| Formula | Method | Remark | Result |
|---|---|---|---|
| Cu(001) on TeO2(101) (paratellurite structure) | r²SCAN+rVV10 | this method failed a lab check: a work of adhesion's change between two substrates | work of separation 0.85 J/m²; work of adhesion (at most twice the metal's surface energy) 0.85 J/m²; contact angle 125 degrees |
| orthorhombic BeSiN2(010) grown on rhombohedral La2GeI2(0001) | r²SCAN+rVV10 | - | work of separation 0.23 J/m²; shortest distance across 3.33 Å; interface dipole 0.10 eV |
| Pm-3m ScAl3(110) on I-42d CuInS2(110) | r²SCAN+rVV10 | this method failed a lab check: work of separation | work of separation 1.86 J/m² |
| cubic BeSe(110) grown on orthorhombic Ca2Ga2O5(010) | r²SCAN+rVV10 | - | work of separation 1.71 J/m²; shortest distance across 1.50 Å; interface dipole 1.07 eV |